Computed values

Calculations on magnesium sesquicarbide (#12) (T/K = 300) with r2SCAN yield a lattice thermal conductivity (a) of 15 W/(m K), a lattice thermal conductivity (b) of 13 W/(m K) and a lattice thermal conductivity (c) of 14 W/(m K). With r2SCAN, we obtain for BiGa2Al(BO3)4 (C2) (at 600 K) a lattice thermal conductivity (a) of 3.4 W/(m K), a lattice thermal conductivity (b) of 3.5 W/(m K) and a lattice thermal conductivity (c) of 3.5 W/(m K). With r2SCAN, we obtain for Pd5Al3 (Pbam) (at 600 K) (remark: metallic, and in good metals electrons carry most of the heat; by r2SCAN, their part is 33 W/(m K) at 300 K; the lattice part leaves out scattering by electrons, so may be too high) a lattice thermal conductivity (a) of 1.6 W/(m K), a lattice thermal conductivity (b) of 1.4 W/(m K) and a lattice thermal conductivity (c) of 1.6 W/(m K). Calculations on RbDy2Cl7 (#62) (T/K = 300) with r²SCAN+rVV10 yield a lattice thermal conductivity (a) of 0.29 W/(m K), a lattice thermal conductivity (b) of 1.0 W/(m K) and a lattice thermal conductivity (c) of 0.73 W/(m K). With r2SCAN, we obtain for BiAu3O6 (#12) (T/K = 600) a lattice thermal conductivity of 1.9 W/(m K), an isotopically pure lattice thermal conductivity of 1.9 W/(m K), a lattice thermal conductivity in 100 nm grains of 1.7 W/(m K), a lattice thermal diffusivity of 0.72 mm²/s, an isochoric heat capacity of 2.66 MJ/(m³ K) and a heat capacity weighted anharmonic linewidth percent of frequency of 7.7. Calculations on MgCr5S8 (I-4m2) (at 600 K) with r2SCAN yield a lattice thermal conductivity (a) of 6.0 W/(m K), a lattice thermal conductivity (b) of 6.0 W/(m K) and a lattice thermal conductivity (c) of 4.8 W/(m K). Calculations on Rb2CaCd2O4 (#12) (T/K = 300) with r2SCAN yield a lattice thermal conductivity of 2.8 W/(m K), an isotopically pure lattice thermal conductivity of 2.8 W/(m K), a lattice thermal conductivity in 100 nm grains of 2.1 W/(m K), a lattice thermal diffusivity of 1.4 mm²/s, an isochoric heat capacity of 1.96 MJ/(m³ K) and a heat capacity weighted anharmonic linewidth percent of frequency of 3.1. With r2SCAN, we obtain for BaZrTeO6 (#163) (T/K = 600) a lattice thermal conductivity of 2.1 W/(m K), an isotopically pure lattice thermal conductivity of 2.1 W/(m K), a lattice thermal conductivity in 100 nm grains of 1.8 W/(m K), a lattice thermal diffusivity of 0.87 mm²/s, an isochoric heat capacity of 2.36 MJ/(m³ K) and a heat capacity weighted anharmonic linewidth percent of frequency of 3.3. Calculations on ordered InAs0.5P0.5 (#122) (T/K = 300) with r²SCAN+rVV10 yield a lattice thermal conductivity of 35 W/(m K), an isotopically pure lattice thermal conductivity of 35 W/(m K), a lattice thermal conductivity in 100 nm grains of 6.8 W/(m K), a lattice thermal diffusivity of 24 mm²/s, an isochoric heat capacity of 1.44 MJ/(m³ K) and a heat capacity weighted anharmonic linewidth percent of frequency of 0.79. With r²SCAN+rVV10, we obtain for LaInTe2 (#38) (T/K = 300) a lattice thermal conductivity (a) of 1.5 W/(m K), a lattice thermal conductivity (b) of 1.7 W/(m K) and a lattice thermal conductivity (c) of 0.81 W/(m K). With r2SCAN, we obtain for Cu2Cr3GeS8 (#166) (T/K = 600) (remark: metallic, and in good metals electrons carry most of the heat; the lattice part leaves out scattering by electrons, so may be too high) a lattice thermal conductivity (a) of 6.0 W/(m K), a lattice thermal conductivity (b) of 6.0 W/(m K) and a lattice thermal conductivity (c) of 5.8 W/(m K). Calculations on YSbS3 (#11) (T/K = 300) with r²SCAN+rVV10 yield a lattice thermal conductivity of 3.7 W/(m K), an isotopically pure lattice thermal conductivity of 3.7 W/(m K), a lattice thermal conductivity in 100 nm grains of 2.5 W/(m K), a lattice thermal diffusivity of 2.2 mm²/s, an isochoric heat capacity of 1.67 MJ/(m³ K) and a heat capacity weighted anharmonic linewidth percent of frequency of 1.9.